Calculated properties

Calculations on S occupying an interstitial site under the (131) surface of TiSi2 in the C54 structure with mixed Si/Ti termination (a < b < c, areal density 1.4 S nm⁻², lowest-energy site between 2.15 and 4.3 Å deep) with rev-vdW-DF2 (remark: a host atom moved far off its site; metastable, as a structure with a displaced host atom lies over 1 eV lower) yield a largest displacement of a host atom of 1.31 Å and a strain energy of the host lattice of 3.52 eV.